Ti2ZrNi in P4/mmm
functional: hybrid DFT (HSE06)
formation energy: -0.1 eV/atom

NiAlSn in F-43m
functional: RPA@r2SCAN
formation energy: -0.4 eV/atom

K2YbCl4 in I4/mmm
functional: DFT (r2SCAN)
formation energy: -2.4 eV/atom

V3NbC2N2 in Pmm2
functional: r2SCAN-L
remark: doubtful: it includes the strain energy of another functional's geometry
formation energy: -0.7 eV/atom